Calculated properties

When a carbon substitutional on silicon in fluorite-type NiSi₂ is calculated with RPBE (remark: not checked against measurements), the isotropic principal value of the elastic dipole (positive if it expands the crystal) is -7.0 eV. When a boron substitutional on silicon in 3C-SiC (in its lowest form at each charge) is calculated with r²SCAN (remark: not checked against measurements), the isotropic principal value of the elastic dipole (positive if it expands the crystal) (charge -1, Fermi level at the valence band top) is -8.7 eV. We ran r²SCAN on aluminum at a substitutional site in face-centered cubic Ir (remark: the same calculation in PBEsol missed its lab check) and found that its isotropic principal value of the elastic dipole (positive if it expands the crystal) is -1.5 eV. When a fluorine substitutional on oxygen in MgO (Fm-3m) (in its lowest form at each charge) is calculated with HSE06 (remark: not checked against measurements), the isotropic principal value of the elastic dipole (positive if it expands the crystal) (charge +1, Fermi level at the valence band top) is 2.1 eV. We ran PBEsol on zirconium at a substitutional site in face-centered cubic Al (remark: this method missed its lab check) and found that its isotropic principal value of the elastic dipole (positive if it expands the crystal) is 3.8 eV. When a gold substitutional on titanium in B1 TiC is calculated with r²SCAN (remark: not checked against measurements), the isotropic principal value of the elastic dipole (positive if it expands the crystal) is 5.3 eV. We ran PBEsol on Ag on Ti's site in rock-salt TiN (Fm-3m) (remark: not checked against measurements) and found that its isotropic principal value of the elastic dipole (positive if it expands the crystal) is 11.1 eV. We ran r²SCAN on a scandium substitutional on ruthenium in B2 RuAl (remark: not checked against measurements) and found that its isotropic principal value of the elastic dipole (positive if it expands the crystal) is 12.2 eV. When a gallium substitutional on silicon in zinc blende SiGe (an ordered alloy, in its lowest form at each charge) is calculated with DD-r²SCAN (remark: not checked against measurements), the isotropic principal value of the elastic dipole (positive if it expands the crystal) (charge -1, Fermi level at the valence band top) is 1.7 eV. We ran RPBE on titanium at a substitutional site in bcc W (remark: the same calculation in PBEsol missed its lab check) and found that its isotropic principal value of the elastic dipole (positive if it expands the crystal) is -0.8 eV. We ran r²SCAN on Re on Ni's site in B2 NiAl (Pm-3m) (remark: not checked against measurements) and found that its isotropic principal value of the elastic dipole (positive if it expands the crystal) is 6.8 eV. We ran r²SCAN on scandium at a substitutional site in Rh (Fm-3m) (remark: the same calculation in PBEsol missed its lab check) and found that its isotropic principal value of the elastic dipole (positive if it expands the crystal) is 7.4 eV.